Computed values

With GGA-PBEsol, we obtain for rock salt TiN(110) (4.5 Å film) (remark: doubtful: it includes the strain energy of another functional's geometry) a surface energy γ of 3.12 J/m².
With r²SCAN, we obtain for tetragonal Cu1 O1(101) (P4_2/mmc) (5.0 Å film) (remark: doubtful: it includes the strain energy of another functional's geometry) a surface energy γ of 0.68 J/m².
Calculations on orthorhombic Mo2 W1(001) (Fmmm) (6.7 Å film) with GGA-PBEsol yield a surface energy γ of 3.26 J/m².
Calculations on orthorhombic ordered Ta0.5Nb0.5B(010) (Amm2) (9.8 Å film) with DFT-LDA (remark: doubtful: it includes the strain energy of another functional's geometry) yield a surface energy γ of 4.59 J/m².
Calculations on orthorhombic Ge2 Hf1 Si4 Ta2(001) (C222) (6.7 Å film) with optB86b-vdW (remark: doubtful: it includes the strain energy of another functional's geometry) yield a surface energy γ of 2.69 J/m².
With WC, we obtain for orthorhombic C3 Hf2 Ti1(010) (Immm) (9.0 Å film) (remark: doubtful: it includes the strain energy of another functional's geometry) a surface energy γ of 1.96 J/m².
With DFT-LDA, we obtain for cubic Cu1 Te1(110) (Fm-3m) (5.7 Å film) (remark: doubtful: it includes the strain energy of another functional's geometry) a surface energy γ of 0.83 J/m².
With r²SCAN, we obtain for tetragonal Co1 Cu1 Ni1(110) (I4mm) (8.8 Å film) (remark: doubtful: it includes the strain energy of another functional's geometry) a surface energy γ of 2.19 J/m².
With r²SCAN, we obtain for tetragonal B2 C2 Y1(101) (P4/mbm) (10.2 Å film) (remark: doubtful: it includes the strain energy of another functional's geometry) a surface energy γ of 1.96 J/m².
With r²SCAN, we obtain for the (010) surface of Sc2Se3 (Pnma) (3.8 Å film) (remark: doubtful: it includes the strain energy of another functional's geometry) a surface energy γ of 0.29 J/m².
Calculations on B1 InN(001) (16.3 Å film) with SevenNet-l3i5 (machine-learned potential) yield a surface energy γ of 0.62 J/m².
Calculations on rhombohedral Ge2 Pb1 Si1(11-20) (R3m) (4.2 Å film) with PET-MAD-S 1.6 (machine-learned potential) yield a surface energy γ of 0.69 J/m².
With GGA-PBE, we obtain for orthorhombic C1 N2 Ta3(010) (Amm2) (13.8 Å film) a surface energy γ of 3.04 J/m².
With SevenNet-0 (machine-learned potential), we obtain for monoclinic Fe1 S4 Ti2(001) (C2/m) (15.2 Å film) a surface energy γ of 1.31 J/m².
With MACE-MPA-0 (machine-learned potential), we obtain for tetragonal Co1 Ge1 Ru1 Si1(110) (P4mm) (4.4 Å film) a surface energy γ of 1.17 J/m².
Calculations on the (010) surface of MgZn3O4 (Cm) (4.9 Å film) with vdW-DF-cx (remark: doubtful: it includes the strain energy of another functional's geometry) yield a surface energy γ of 1.48 J/m².